Simulation summary

When orthorhombic NdRh2Pt3 (Cmmm, no. 65) is calculated with PBEsol+U, the magnetization M is 0.5 μB/atom.
When Co5In (P-62m) is calculated with PBEsol, the magnetization M is 1.2 μB/atom.
When orthorhombic CoCuPd8 (Cmmm, no. 65) is calculated with SOGGA, the magnetization M is 0.4 μB/atom.
When L12 MnPt3 (Pm-3m, no. 221) (+2% biaxial strain in the (111) plane) is calculated with r2SCAN, the magnetization M is 1.2 μB/atom. Measurements on unstrained MnPt3 (Cu3Au type, Pm-3m) find a saturation moment per atom of 1.03 μB (77 K).
When MgMnO3 ilmenite is calculated with PBEsol (remark: not the ground state), the magnetization M is 0.6 μB/atom.
We ran HSE06 on tetragonal ZrCo2Al (I4/mmm, no. 139) and found that its magnetization M is 0.7 μB/atom. In the lab, ZrCo2Al (L2_1, Fm-3m) shows a saturation moment per atom of 0.152 μB.
When Heusler Co2MnGa (Fm-3m) (-0.8% uniaxial strain along [110]) is calculated with PBEsol, the magnetization M is 1.0 μB/atom. Experiment gives unstrained Co2MnGa (cubic Heusler, Fm-3m) a saturation moment per atom of 1.01 μB.
We ran r2SCAN on BaSrCaFeO5 (Imm2) (at 4 GPa) and found that its magnetization M is 0.4 μB/atom.